Computed values

silicon, Au_Si-Al_Si complex, charge -1, spin 1/2, about Cs symmetry, nucleus: Au with 3 Si at 2.36 to 2.40 Å and 1 Al at 2.53 Å, part of the defect, 2.4 Å from the atom with the most spin
functional: hybrid DFT (HSE06)
remark: transition-metal guests' couplings missed their lab check; the orbital term is left out, and may be large
principal ¹⁹⁷Au hyperfine value (smallest in size): -0.29 MHz
principal ¹⁹⁷Au hyperfine value (middle in size): -52.3 MHz
principal ¹⁹⁷Au hyperfine value (largest in size): -63.8 MHz
core-polarization part of the isotropic ¹⁹⁷Au hyperfine coupling: -4.57 MHz